Computed values

At the r²SCAN level, a (01-18)-oriented rhombohedral AuSiAs surface (No. 160) (remark: may be polar) shows a surface formation energy of 0.8 J/m^2. At the r²SCAN level, a (10-10)-oriented trigonal Ni₁₁GaGe₄Si₂O₂₄ surface (No. 164) shows a surface formation energy of 1.6 J/m^2.